At the DFT (LDA) level, C54 TiGe2 (Fddd) shows a DOS near EF (about ±0.2 eV) of 0.342 states/eV per atom. At the DFT-r2SCAN level, the (010) surface plane of monoclinic TiZrN (C2/m) (slab thickness = 9.5 Å) shows a DOS near EF (about ±0.2 eV) of 0.818 states/eV per atom. At the DFT-r2SCAN level, the (11-20) surface of SrMgAg2Zn2 (P-3m1) (9.0 Å film) (remark: doubtful) shows a DOS near EF (about ±0.2 eV) of 0.476 states/eV per atom. According to DFT-HSE06, a slab model of the (110) surface of InZnSr4 (~8 Å thick, outermost In replaced by Ga) has a DOS near EF (about ±0.2 eV) of 0.740 states/eV per atom. According to DFT (LDA), the (110) surface plane of cubic TiNaCs2Cl6 (Fm-3m) (slab thickness = 7.3 Å) has a DOS near EF (about ±0.2 eV) of 0.733 states/eV per atom, a spin polarisation near the Fermi level of 100 % and a largest on-site spin moment of 0.897 μ_B. At the DFT-HSE06 level, rhombohedral Al4CuTi2 (R3m) shows a DOS near EF (about ±0.2 eV) of 0.579 states/eV per atom. At the DFT-r2SCAN level, the (101) surface plane of tetragonal V2La3N6 (I4/mmm) (slab thickness = 11.4 Å) shows a DOS near EF (about ±0.2 eV) of 0.268 states/eV per atom. According to DFT-PBEsol, the (100) surface plane of tetragonal AlGa2MgCa (I-4m2) (slab thickness = 6.4 Å) has a DOS near EF (about ±0.2 eV) of 0.681 states/eV per atom. At the TASK level, the (001) surface of Pt4Ag (C2/m) (6.0 Å film) shows a DOS near EF (about ±0.2 eV) of 1.283 states/eV per atom. At the r2SCAN+D3(BJ) level, a sheet of TiVSn2S8 (P2/m) (2 layers) shows a DOS near EF (about ±0.2 eV) of 0.163 states/eV per atom, a spin polarisation near the Fermi level of 82.53 % and a largest on-site spin moment of 1.023 μ_B. At the DFT-r2SCAN level, the (10-10) surface plane of hexagonal Zn3CuAu2Sc3 (P-62m) (slab thickness = 6.1 Å) shows a DOS near EF (about ±0.2 eV) of 0.852 states/eV per atom. At the DFT-r2SCAN level, the (110) surface plane of tetragonal Ru5TaTi4 (P4/mmm) (slab thickness = 4.3 Å) (remark: doubtful) shows a DOS near EF (about ±0.2 eV) of 0.613 states/eV per atom.